Simulation summary

compound; space group; system; method; volume [A^3/atom]
Cd₂SeTe; P4/nmm, no. 129; starting structure Pmn2_1; rev-vdW-DF2; 25.7